DFT results

crystal  symmetry  method  result
CoH10As4O16  P-1  r2SCAN+U+rVV10  dNN(H–O) 0.98 Å; dNN(As–O) 1.66 Å; dNN(Co–O) 2.04 Å
NaBaAs  P-62m  r2SCAN+rVV10  in-plane (ab) hole effective mass 0.94 m0; hole effective mass along the c axis 0.18 m0
ZrNb3In2C2  P3m1  r²SCAN  average Bader charge of Zr 1.51 e; average Bader charge of Nb 1.23 e; average Bader charge of In -0.63 e; average Bader charge of C -1.96 e
CsCuBrCl  Cmcm  r2SCAN+rVV10 shifted to the HSE06 gap  index of refraction along a at a wavelength of 589 nm 1.91; refractive index at 589 nm for light polarized along b 1.86; index of refraction for c-polarized light (589 nm) 1.84